HISS run on β-Ga2O3, point defect C_O, on the O site with 3 Ga neighbours at a mean 1.91 Å, net spin 0 μB at charge +4 and 1 μB at charge +3, in a metastable form at charge +4 (remark: it has rearranged away from the named sites; one charge is never the lowest (negative U); an unsure charge correction; this method missed its lab check) finished: (4+/3+) CTL above the VBM = 2.89 eV, (4+/3+) CTL below the CBM = 2.50 eV
r²SCAN with HSE06 band edges run on fluorite CaF2, point defect Ti_i (remark: a lower state may be missing; less sure for a partly filled d or f shell; an unsure finite-size correction; the host's gap may be too narrow) finished: (2+/1+) CTL above the VBM = 7.52 eV, (2+/1+) CTL below the CBM = 1.92 eV
DD-RSH-CAM run on cristobalite-like GeSe2 (space group I-42d), As on Ge's site (remark: a charge may not be stable; this method missed its lab check) finished: (1+/0) CTL above the VBM = 1.45 eV, (1+/0) CTL below the CBM = 1.43 eV, (0/1−) CTL above the VBM = 1.48 eV, (0/1−) CTL below the CBM = 1.39 eV
G0W0@r²SCAN + r²SCAN+rVV10 relaxation energies run on α-GeSe, point defect Al_Ge (remark: not converged with the cell's size; not checked against measurements) finished: (1+/0) CTL above the VBM = 0.65 eV, (0/1−) CTL above the VBM = 0.78 eV
r²SCAN with HSE06 band edges run on 3C-SiC (space group F-43m), Ru on C's site (remark: less sure for a partly filled d or f shell) finished: (2+/0) CTL above the VBM = 0.76 eV, (2+/0) CTL below the CBM = 1.47 eV
G0W0@r²SCAN + r²SCAN relaxation energies run on corundum (Al2O3), point defect Co_Al (remark: less sure for a partly filled d or f shell; the host's gap may be too narrow; not converged with the cell's size; not checked against measurements) finished: (1+/0) CTL above the VBM = 2.18 eV
DD-RSH-CAM run on wurtzite GaN (space group P63mc), Mn on Ga's site (remark: less sure for a partly filled d or f shell; a charge may not be stable; this method missed its lab check) finished: (2+/1+) CTL above the VBM = 0.27 eV, (2+/1+) CTL below the CBM = 3.37 eV
DD-RSH-CAM run on rhombohedral Bi2Te3, point defect As_i (remark: a lower state may be missing; spin-orbit coupling matters here, and is left out; this method missed its lab check) finished: (3+/1−) CTL above the VBM = 0.42 eV, (3+/1−) CTL below the CBM = 0.27 eV
DD-RSH-CAM + a hydrogenic model with r²SCAN's band mass run on 2H-WSe2, point defect Na_i (remark: a lower state may be missing; this method missed its lab check) finished: (1+/0) CTL above the VBM = 1.45 eV, (1+/0) CTL below the CBM = 0.06 eV
r²SCAN with HSE06 band edges run on monoclinic HfO2, point defect Zr_Hf (remark: less sure for a partly filled d or f shell; the host's gap may be too narrow) finished: (0/1−) CTL above the VBM = 5.38 eV, (0/1−) CTL below the CBM = 0.31 eV
DD-RSH-CAM run on Si, point defect Pd_Si (remark: less sure for a partly filled d or f shell) finished: (0/1−) CTL above the VBM = 0.89 eV, (0/1−) CTL below the CBM = 0.20 eV [experiment: Si (Fd-3m): defect level above the valence band 0.34 eV (for Pd, acceptor, deep level), defect level below the conduction band 0.22 eV (single crystal, for Pd, acceptor, substitutional)]
r²SCAN with HSE06 band edges run on AlN, point defect Mg_i (remark: a lower state may be missing; a charge may not be stable; the host's gap may be too narrow) finished: (2+/0) CTL above the VBM = 5.06 eV, (2+/0) CTL below the CBM = 0.54 eV
DD-r²SCAN run on zinc-blende SiGe (space group F-43m), nearest-neighbor B_Ge–v_Si pair, an ordered alloy, net spin 1 μB at charge 0 and 2 μB at charge -1 (remark: the spin is unsure) finished: (0/1−) CTL above the VBM = 0.38 eV, (0/1−) CTL below the CBM = 0.72 eV
r²SCAN+rVV10 + spin-orbit coupling run on free-standing 2H-MoTe2 monolayer with an Ti interstitial inside the layer (remark: its spin or shape changed in this method; such values missed their lab check) finished: (1+/0) CTL above the VBM = -0.20 eV, (1+/0) CTL below the CBM = 1.24 eV, absolute (+1/0) transition level (vacuum level = 0) = -5.14 eV
DD-RSH-CAM run on wurtzite BeO (space group P63mc), point defect Hf_Be (remark: spin-orbit coupling matters here, and is left out; less sure for a partly filled d or f shell; the host's gap may be too wide) finished: (1−/3−) CTL above the VBM = 9.74 eV, (1−/3−) CTL below the CBM = 1.93 eV, (3−/4−) CTL above the VBM = 9.84 eV, (3−/4−) CTL below the CBM = 1.83 eV
r²SCAN+rVV10 + spin-orbit coupling run on Co_Hf defect in a free-standing 1T-HfS2 monolayer (remark: such values missed their lab check) finished: (2+/1+) CTL above the VBM = -0.53 eV, (2+/1+) CTL below the CBM = 2.09 eV, absolute (+2/+1) transition level (vacuum level = 0) = -7.17 eV, (1+/0) CTL above the VBM = -0.40 eV, (1+/0) CTL below the CBM = 1.96 eV, absolute (+1/0) transition level (vacuum level = 0) = -7.04 eV